Computed values

FePtNi6 in P4/mmm, +3% biaxial strain in the (001) plane by GGA-PBEsol → V/N 11.4 Å³ per atom